Computed values

DFT (PBEsol) run on C1 Mg1 N2 in #166, at 12 GPa (remark: without LO-TO splitting) finished: maximum zone-center phonon frequency (no LO-TO splitting) = 2232 cm⁻¹
DFT (PBEsol) run on In1 N6 Sc4 Y1 in #164 (remark: without LO-TO splitting) finished: maximum zone-center phonon frequency (no LO-TO splitting) = 620 cm⁻¹
DFT-LDA run on Si1 Sr1 Zn1 in #109 finished: DOS within ~0.2 eV of EF = 0.542 states/eV per atom
r2SCAN meta-GGA run on Br6 Cs1 Mg1 Sb1 in #149 finished: lowest zone-center optical phonon frequency (negative if imaginary) = 27.86 cm⁻¹, average ε∞ = 3.191, static refractive index n(0) averaged over directions = 1.786, optical anisotropy Δn (ne − no) = -0.193
rMS-RPBEl run on ZrTaP in P-62m finished: heat of formation = -0.91 eV/atom
PBEsol+SOC run on C15 YbCo2, biaxially strained by +2% in the (001) plane (remark: 4f moments left out) finished: magnetic moment per atom = 0.82 μ_B/atom
r2SCAN meta-GGA run on C2 Hf3 N1 in #164, under +3.6% shear between [0001] and [1-100] finished: lowest zone-center optical phonon frequency (negative if imaginary) = 98.84 cm⁻¹
r2SCAN meta-GGA run on Ge2 La1 in #166 finished: average volume per atom = 25.3 Å³/atom
HSE03 run on Ca1 In1 Ni2 Zn2 in #164, at the lattice parameters of CaNi2AgZn2 (remark: without LO-TO splitting) finished: maximum zone-center phonon frequency (no LO-TO splitting) = 219 cm⁻¹
r2SCAN meta-GGA run on ThCr2Si2-type ScCo2Si2 finished: DOS within ~0.2 eV of EF = 0.419 states/eV per atom, direction-averaged Drude plasma frequency = 4.156 eV, bare in-plane plasma frequency ωp,ab = 3.554 eV, c-axis Drude plasma frequency = 5.152 eV, product of resistivity and electron mean free path, averaged over directions = 14.37 10⁻¹⁶ Ω m², (ρλ)_ab = 17.67 10⁻¹⁶ Ω m²
MACE-MPA-0 (machine-learned potential) run on Ga2 Pd1 Y1 Zn1 in #119 finished: arithmetic mean of the Voigt and Reuss shear moduli = 27.41 GPa, Hill-averaged Young's modulus = 73.33 GPa, c11 = 90.89 GPa, c12 = 55.88 GPa, c13 = 71.37 GPa, c33 = 118.1 GPa
r2SCAN meta-GGA run on F2 I1 K1 in #194, under biaxial strain of +3% in the (10-10) plane, other dimensions fixed (remark: without LO-TO splitting) finished: maximum zone-center phonon frequency (no LO-TO splitting) = 456 cm⁻¹
PET-OMat-S (machine-learned potential) run on C2 Hf1 Nb1 in #166 finished: average volume per atom = 11.9 Å³/atom
HSE06 hybrid DFT run on Se1 Te1 in #5 (remark: doubtful: the result may owe much to the strain of another method's geometry) finished: computed energy band gap = 0.55 eV; vs experiment: Se0.5Te0.5 (alloy, P3121): optical gap 0.75 eV (approximate, nominal composition, optical absorption)
DFT (PBEsol) run on CaS3 in Aea2, -2.25% biaxial strain in the (001) plane (remark: doubtful) finished: εs = 14.1
HSE06 hybrid DFT run on Cs1 I6 La1 Tl2 in #146, at the lattice parameters of RbLaTl2I6 finished: computed minimum direct band gap = 3.920 eV
PBEsol+DMFT run on Al1 C1 Ga1 La1 Mn2 in #99 finished: max. long-lived d moment (PM state) = 0.878 μB, maximum instantaneous local moment of a d shell = 2.101 μB, ratio of the quasiparticle effective mass to the band mass = 2.109
r2SCAN meta-GGA run on Ag5 Co1 in #123 finished: average volume per atom = 16.3 Å³/atom
HSE06 hybrid DFT run on Ir1 La6 O12 in #148, ε_[0001] = +2.4%, uniaxial finished: computed energy band gap = 2.28 eV
DFT (PBEsol) run on Li1 O1 Rb1 in #129 (remark: doubtful: the k-mesh, or the interpolation on it, may be too coarse) finished: lattice thermal conductivity in the c direction at 300 K = 0.247 W m⁻¹ K⁻¹
DFT (PBEsol) run on Ca3AgMg2 in P4/mmm, on the lattice of Ca3AgIn2 finished: out-of-plane (c-axis) ρλ product = 12.21 10⁻¹⁶ Ω m²
r2SCAN meta-GGA run on Ru1 Zr5 in #65 finished: lowest zone-center optical phonon frequency (negative if imaginary) = 75.53 cm⁻¹
DFT (PBEsol) run on Au1 Ga1 Mg2 S4 in #121 finished: average ε∞ = 6.328, static refractive index n(0) averaged over directions = 2.516, optical anisotropy Δn (ne − no) = -0.176
r2SCAN meta-GGA run on In1 N1 Zr2 in #160 finished: DOS within ~0.2 eV of EF = 0.427 states/eV per atom, mean Fermi velocity ⟨vF⟩ = 4.211 10⁵ m/s, direction-averaged Drude plasma frequency = 3.671 eV, bare in-plane plasma frequency ωp,ab = 4.030 eV, c-axis Drude plasma frequency = 2.819 eV, product of resistivity and electron mean free path, averaged over directions = 18.05 10⁻¹⁶ Ω m²